* CaWSbO6 [C2/c, No. 15]: r2SCAN+U ⟨μ_spin(W)⟩ including induced moments 1 Bohr magnetons
* Cr2VS4 [C2/m, No. 12]: DFT (r2SCAN) (remark: With all its spins parallel, the crystal lies 158 meV per spin above this order in r2SCAN, which is far more than in the model. So its spins don't follow the model, and none of these values can be relied on) ⟨μ_spin(Cr)⟩ including induced moments 2.81 Bohr magnetons, ⟨μ_spin(V)⟩ including induced moments 2.52 Bohr magnetons
* MgTi2VO6 [R3, No. 146]: r2SCAN+U ⟨μ_spin(V)⟩ including induced moments 3 Bohr magnetons
* NbMn4Ir [F-43m]: DFT (r2SCAN) ⟨μ_spin(Mn)⟩ including induced moments 2.91 Bohr magnetons
* MnGa2TeSe3 [P1, No. 1]: r2SCAN+rVV10 ⟨μ_spin(Mn)⟩ including induced moments 5 Bohr magnetons
* Ti3MnNi2Al3 [P-62m, No. 189]: DFT (r2SCAN) ⟨μ_spin(Ti)⟩ including induced moments 0.31 Bohr magnetons, ⟨μ_spin(Mn)⟩ including induced moments 0.26 Bohr magnetons
* EuSn3 [Pm-3m, No. 221]: r2SCAN+U ⟨μ_spin(Eu)⟩ including induced moments 7.06 Bohr magnetons
* La2CuFeO6 [C2/m, No. 12]: DFT (r2SCAN) ⟨μ_spin(Cu)⟩ including induced moments 1.27 Bohr magnetons, ⟨μ_spin(Fe)⟩ including induced moments 4.26 Bohr magnetons
* TlCrAsO6 [C2, No. 5]: DFT (r2SCAN) ⟨μ_spin(Cr)⟩ including induced moments 2 Bohr magnetons
* FrKMnCl4 [P21/m]: r2SCAN+U+rVV10 ⟨μ_spin(Mn)⟩ including induced moments 5 Bohr magnetons
* Sc2CoNiC [P4/mmm]: DFT (r2SCAN) ⟨μ_spin(Co)⟩ including induced moments 1.25 Bohr magnetons
* tetragonal strontium chromite [P4/mmm, No. 123]: DFT (r2SCAN) ⟨μ_spin(Cr)⟩ including induced moments 1.93 Bohr magnetons
* NaRuH2Cl8 [C2/m]: r2SCAN+rVV10 ⟨μ_spin(Ru)⟩ including induced moments 3 Bohr magnetons
* MnPaSi2O8 [I-4m2]: DFT (r2SCAN) ⟨μ_spin(Mn)⟩ including induced moments 3.99 Bohr magnetons
* Y2MnCuC [P4/mmm, No. 123]: DFT (r2SCAN) ⟨μ_spin(Mn)⟩ including induced moments 2.34 Bohr magnetons
* La2MnNiSi4 [Amm2, No. 38]: DFT (r2SCAN) ⟨μ_spin(Mn)⟩ including induced moments 3.75 Bohr magnetons
* FeRuSb4 [P2/m, No. 10]: DFT (r2SCAN) (remark: With all its spins parallel, the crystal lies 41 meV per spin above this order in r2SCAN, which is far less than in the model. So its spins don't follow the model, and none of these values can be relied on) ⟨μ_spin(Fe)⟩ including induced moments 1.07 Bohr magnetons
* ZnMnSn2O6 [R3, No. 146]: r2SCAN+U ⟨μ_spin(Mn)⟩ including induced moments 5 Bohr magnetons
* Ra2MnB6O12 [R-3, No. 148]: r2SCAN+U ⟨μ_spin(Mn)⟩ including induced moments 5 Bohr magnetons
* rocksalt manganese(II) telluride [Fm-3m, No. 225]: DFT (r2SCAN) ⟨μ_spin(Mn)⟩ including induced moments 4.75 Bohr magnetons
* molybdenum pentafluoride [Pbcm, No. 57]: r2SCAN+U+rVV10 ⟨μ_spin(Mo)⟩ including induced moments 1 Bohr magnetons
* VHP2O7 [P21, No. 4]: r2SCAN+U ⟨μ_spin(V)⟩ including induced moments 2 Bohr magnetons
* LaTi2Ga4 [I4/mmm, No. 139]: DFT (r2SCAN) ⟨μ_spin(Ti)⟩ including induced moments 1.26 Bohr magnetons
* ZnMnIn2O6 [R3, No. 146]: r2SCAN+U ⟨μ_spin(Mn)⟩ including induced moments 3 Bohr magnetons
* BiScRuO6 [P-31c, No. 163]: DFT (r2SCAN) ⟨μ_spin(Ru)⟩ including induced moments 2.14 Bohr magnetons
* AlV2O4 [I41/amd, No. 141]: DFT (r2SCAN) ⟨μ_spin(V)⟩ including induced moments 2.3 Bohr magnetons
* Eu2Cl5 [C2/c, No. 15]: r2SCAN+U ⟨μ_spin(Eu)⟩ including induced moments 6.49 Bohr magnetons
* SrMnN2 [P21/c, No. 14]: DFT (r2SCAN) ⟨μ_spin(Mn)⟩ including induced moments 2.3 Bohr magnetons
* MgMnB14 [Imma, No. 74]: DFT (r2SCAN) ⟨μ_spin(Mn)⟩ including induced moments 4.6 Bohr magnetons
* ScV2Ga4 [I4/mmm]: DFT (r2SCAN) (remark: With all its spins parallel, the crystal lies 115 meV per spin above this order in r2SCAN, which is far less than in the model. So its spins don't follow the model, and none of these values can be relied on) ⟨μ_spin(V)⟩ including induced moments 1.38 Bohr magnetons
* IrH2Br6 [C2/c, No. 15]: r2SCAN+rVV10 ⟨μ_spin(Ir)⟩ including induced moments 1 Bohr magnetons
* Ba3CoRu2O9 [Cmcm, No. 63]: DFT (r2SCAN) ⟨μ_spin(Co)⟩ including induced moments 3 Bohr magnetons, ⟨μ_spin(Ru)⟩ including induced moments 2.71 Bohr magnetons